r2SCAN ΔSCF on r2SCAN+rVV10 geometries run on hydroxylated (-111) surface of monoclinic HfO2 with 2.3 terminal and 2.3 bridging OH groups per nm², Hf atom (in HfI2; bonded to 2 I, and to 3 O of the surface) of the adsorbed product of the step O-H* + O-HfI3* → (O)2HfI2* + HI (earlier: HfI4 binds at O-H and loses I as HI), adsorbed at a surface density of 0.76 × 10¹⁴ per cm² (remark: not checked against measurements; the product may have lower forms; less sure for a transition metal in a compound) finished: core-level Hf 4f7/2 binding-energy shift (relative to Hf bonded to 4 I in gaseous HfI4) = -2.22 eV, initial-state part of the Hf 4f7/2 shift (relative to Hf bonded to 4 I in gaseous HfI4) = -1.77 eV, final-state (screening) part of the Hf 4f7/2 shift (relative to Hf bonded to 4 I in gaseous HfI4) = -0.45 eV